hcp Mg (P63/mmc); PBEsol (remark: doubtful); ⟨v_F⟩ 9.396 10⁵ m/s
La2NP (R-3m), -4.5% biaxial strain in the (0001) plane, other dimensions held; PBE; ⟨v_F⟩ 3.516 10⁵ m/s; energy relative to the unstrained structure 66.50 meV/atom; mean in-plane stress σ_∥ (positive = tensile) -11.11 GPa
Ga₃Y (Pm3̄m, #221), in the YAl₃ lattice; r2SCAN (remark: doubtful); ⟨v_F⟩ 6.958 10⁵ m/s
BiSnCuPd (P3m1, #156), in the AuCuSnBi lattice; rev-vdW-DF2 (remark: doubtful); ⟨v_F⟩ 8.363 10⁵ m/s